First-principles data

Q: What does RPBE//r2SCAN+rVV10 give for tungsten (110) surface, bare before adsorption, with 3.5 × 10¹⁴ F atoms/cm² adsorbed (0.85 nm² surface cell) (remark: r2SCAN+rVV10 missed its lab check on level shifts)?
A: The work function is 4.82 eV and the work function change upon surface modification is 0.17 eV.

Task: estimate the RPBE on rescaled r2SCAN geometries result for an isolated [001] nanowire with a diameter of 0.63 nm, made of MoSi2 in #139 (18 atoms/cell, cell formula Mo6Si12) (remark: this method missed its lab check on elements' work functions).
Answer: work function 4.32 eV

Q: What does rev-vdW-DF2 give for an adsorbed layer of CH3C on Si-terminated NiSi2(111) (surface cell area 1.15 nm²)?
A: The work function at a coverage of 0.9 per nm² is 4.59 eV and the q_Bader per adsorbate (average, 0.9 nm⁻²) is -1.37 e.

Task: estimate the r2SCAN+rVV10 result for molybdenum (110) surface, bare before adsorption, with 1.2 × 10¹⁴ N atoms/cm² adsorbed (0.84 nm² surface cell) (remark: this method missed its lab check on level shifts).
Answer: work function 4.77 eV and work function change upon surface modification 0.11 eV

Task: estimate the rev-vdW-DF2 result for an adlayer of atomic Ru on Ru(0001) (1.02 nm² cell) (remark: lies above a mixture of thinner and denser layers in rev-vdW-DF2).
Answer: work function at a coverage of 3.9 per nm² 4.66 eV, q_Bader per adsorbate (average, 3.9 nm⁻²) -0.03 e, work function at a coverage of 5.9 per nm² 4.64 eV, q_Bader per adsorbate (average, 5.9 nm⁻²) -0.05 e, work function at a coverage of 7.9 per nm² 4.78 eV and q_Bader per adsorbate (average, 7.9 nm⁻²) -0.04 e

Q: What does rev-vdW-DF2 give for an adlayer of COD on Rh(111) (1.01 nm² cell, cod: 1,5-cyclooctadiene) (remark: at best metastable in rev-vdW-DF2; a forced packing, past saturation)?
A: The work function at a coverage of 5.0 per nm² is 3.98 eV and the q_Bader per adsorbate (average, 5.0 nm⁻²) is -0.18 e.

Task: estimate the rev-vdW-DF2 result for the Si-terminated (021) surface of C49-TiSi2 (indexed with a < c < b) with a layer of adsorbed C atoms (surface cell area 1.36 nm²).
Answer: work function at a coverage of 5.9 per nm² 4.70 eV, q_Bader per adsorbate (average, 5.9 nm⁻²) -2.22 e, work function at a coverage of 7.4 per nm² 4.66 eV and q_Bader per adsorbate (average, 7.4 nm⁻²) -2.20 e

Task: estimate the r2SCAN+rVV10 result for one Li atom on free-standing graphene with a trivacancy (where it lands, in a periodic sheet of 69 atoms).
Answer: work function of the face carrying the atom 4.59 eV

Q: What does rev-vdW-DF2 give for atomic C adlayer on Ir(211) (surface cell area 1.09 nm²) (remark: the surface itself rearranges)?
A: The work function at a coverage of 16.4 per nm² is 5.77 eV, the q_Bader per adsorbate (average, 16.4 nm⁻²) is -0.47 e, the work function at a coverage of 17.4 per nm² is 5.83 eV and the q_Bader per adsorbate (average, 17.4 nm⁻²) is -0.47 e.

Q: What does rev-vdW-DF2 give for an adlayer of cod on Cu(111) (1.41 nm² cell, cod: 1,5-cyclooctadiene) (remark: at best metastable in rev-vdW-DF2)?
A: The work function at a coverage of 2.8 per nm² is 3.96 eV, the q_Bader per adsorbate (average, 2.8 nm⁻²) is -0.05 e, the work function at a coverage of 3.5 per nm² is 3.50 eV and the q_Bader per adsorbate (average, 3.5 nm⁻²) is -0.15 e.

Q: What does r2SCAN+rVV10 give for isolated Ni atom on substrate-free 1T-TiS2 single layer with a cross-layer S vacancy pair on nearest-neighbour top and bottom sites (initial adsorption site, periodic layer of 46 atoms per supercell)?
A: The work function of the face carrying the atom is 5.39 eV.

Q: What does rev-vdW-DF2 give for atomic F adlayer on Pt(111) (surface cell area 1.29 nm²)?
A: The work function at a coverage of 14.8 per nm² is 9.25 eV, the q_Bader per adsorbate (average, 14.8 nm⁻²) is -0.40 e, the work function at a coverage of 17.1 per nm² is 9.21 eV, the q_Bader per adsorbate (average, 17.1 nm⁻²) is -0.40 e, the work function at a coverage of 17.9 per nm² is 9.19 eV and the q_Bader per adsorbate (average, 17.9 nm⁻²) is -0.40 e.

Q: What does r2SCAN+rVV10 give for Al on Ag(111) in pseudomorphic registry (3-layer film)?
A: The work function is 4.04 eV, the shortest interfacial bond length to substrate Ag is 2.74 Å, the net atomic charge from Bader analysis, per first-layer atom is 0.40 e and the unsigned Hirshfeld spin moment per atom in the outermost layer is 0.00 μ_B.

Q: What does r2SCAN+rVV10 give for Ni on Pd(110) in pseudomorphic registry (2-layer film) (remark: the slab's magnetism may be an artefact)?
A: The work function is 4.23 eV, the shortest interfacial bond length to substrate Pd is 2.68 Å, the net atomic charge from Bader analysis, per first-layer atom is 0.17 e, the unsigned Hirshfeld spin moment per atom in the outermost layer is 1.01 μ_B and the surface-layer d-band centre with respect to the Fermi level is -1.62 eV.

Task: estimate the DFT-r2SCAN result for a free-standing 1.05 nm thick (100) film of IrAl in Pm-3m (7 atomic layers, both faces Al-terminated) (remark: this method missed its lab check on elements' work functions; magnetic here, unlike the bulk, perhaps spuriously).
Answer: work function 4.21 eV

Task: estimate the rev-vdW-DF2 result for an adlayer of atomic Cl on Ni(111) (0.85 nm² cell).
Answer: work function at a coverage of 9.4 per nm² 5.65 eV, q_Bader per adsorbate (average, 9.4 nm⁻²) -0.42 e, work function at a coverage of 10.6 per nm² 6.02 eV, q_Bader per adsorbate (average, 10.6 nm⁻²) -0.39 e, work function at a coverage of 13.0 per nm² 6.38 eV and q_Bader per adsorbate (average, 13.0 nm⁻²) -0.33 e